Q: What does PBEsol give for ordered Ga0.8In0.2As (space group R3m, No. 160) (remark: doubtful: it includes the strain energy of another functional's geometry)?
A: The formation energy is -0.26 eV per atom.